Experiment gives unstrained BeSe (F-43m) a band gap of 4.2 eV. At the evGW0@r2SCAN level, wurtzite BeSe (+3% shear strain between [1-100] and [11-20]) shows a calculated bandgap of 4.42 eV.
At the r2SCAN level, NiAs-type MgSe (+3% biaxial strain in the (0001) plane) shows a lattice strain Δd/d$_0$ of the (0001) planes of -1.036 %.
Experimentally, TiGe2 (Fddd) has a resistivity of 20 μΩ cm. At the r2SCAN level, TiSi2-type TiGe$_2$ shows an electrical resistivity at 300 K of 13.9 μΩ-cm.
According to BLYP, Nb2Ru (I4/mmm) has a volume per atom of 17.5 Å3/atom.
At the r2SCAN level, Cu$_3$RbSe$_2$ (P$\bar{3}$m1) shows an E$_f$ of -0.52 eV per atom.
According to rVV10, TePI (P3m1) (remark: doubtful) has an electron band mass of 0.20 m_0.
At the evGW@r2SCAN level, CdBeSe$_2$ (Cm) (at 1 GPa) shows a calculated E$_g$ (direct) of 3.028 eV.
At the r2SCAN+SOC level, W$_3$Mo$_3$Nb$_2$Ta$_4$ (I4/mmm) (remark: doubtful: it includes the strain energy of another functional's geometry) shows an E$_f$ of -0.12 eV per atom.